DFT results

* B2 CoFe: PBEsol magnetic moment 2.25 μB/atom [measured: saturation moment per atom 2.35 μB (CuZn type, 0 K, ordered state)]
* tetragonal copper indium diselenide (I-42m): WC formation energy -0.31 eV/atom [measured: CuInSe2 (I-42d): formation enthalpy -0.52 eV/atom]
* rhombohedral MgCdZn2Te4 (R3m): LDA (remark: doubtful: it includes the strain energy of another functional's geometry) formation energy -0.45 eV/atom
* monoclinic LiInZrSe3 (P21/m): HSE06 volume 25.4 Å³/atom
* rhombohedral Al4PAsSb2 (R3m), [1-100], [11-20] shear strain component = +2.4%: CAM-B3LYP+SOC calculated smallest direct gap 3.581 eV, energy relative to the unstrained cell 2.152 meV/atom, shear stress 1.131 GPa
* pyrite-type zinc peroxide, -1.5% (001) biaxial strain: PBEsol volume 9.5 Å³/atom
* orthorhombic indium vanadate (Cmcm), [010], [001] shear strain component = +0.75%: PBEsol calculated band gap 3.13 eV
* rhombohedral InGa4P2As3 (R3m): HSE06 volume 23.0 Å³/atom
* trigonal SrGaP (P3m1): PET-OMat-S+D3(BJ) (machine-learned potential) (remark: without LO-TO splitting) highest zone-center phonon 261 cm-1
* orthorhombic Pb4SnS3Se2 (Imm2): PBEsol lowest optical phonon at the zone centre (negative if imaginary) -82.55 cm⁻¹
* tetragonal beryllium telluride (P42/mnm): TM formation energy -0.26 eV/atom
* tetragonal ZrIr2Pd (P4/mmm), in the unit cell of ZrIr2Ni: PET-OMat-S (machine-learned potential) (remark: without LO-TO splitting) highest zone-center phonon 236 cm-1
* Rh3Cu (P4/mmm): MACE-MPA-0 (machine-learned potential) formation energy 0.04 eV/atom
* trigonal Hf2SnS6 (P-3m1): r²SCAN+rVV10 volume 22.6 Å³/atom
* trigonal ordered Ge0.75Si0.25 (P3m1), +2% (0001) biaxial strain: AM05 energy relative to the unstrained cell 9.543 meV/atom, mean in-plane stress, positive in tension 3.258 GPa
* orthorhombic ordered In0.6Ga0.4As (Imm2): PET-OMAD-S (machine-learned potential) formation energy -0.23 eV/atom
* orthorhombic chlorine (Cmce), 8 GPa: HSE06+D3 lowest optical phonon at the zone centre (negative if imaginary) 71.82 cm⁻¹
* trigonal InAlPAs (P3m1), 2 GPa: r2SCAN change in volume -2.593 %
* orthorhombic In3GaAl2As6 (Pmm2): r2SCAN formation energy -0.46 eV/atom
* trigonal Rb3ClBr2 (P-3m1): PBEsol+SOC formation energy -1.90 eV/atom
* MgHgGe2As4 (I-4), +2.4% uniaxial strain along [001]: HSE06 calculated smallest direct gap 0.651 eV, energy relative to the unstrained cell 2.295 meV/atom, uniaxial stress, positive in tension 1.258 GPa
* tetragonal SrPbN2 (I-42d): revM06 volume 18.0 Å³/atom
* K2MnCl4Br2 (I4/mmm): PBEsol formation energy -1.41 eV/atom
* tetragonal Mg3Pt2Au (P4/mmm), +1.5% biaxial strain parallel to (110), zero out-of-plane strain: r2SCAN density of states within about 0.2 eV of the Fermi level 0.241 states/eV per atom, energy relative to the unstrained cell 5.608 meV/atom, mean in-plane stress, positive in tension 3.575 GPa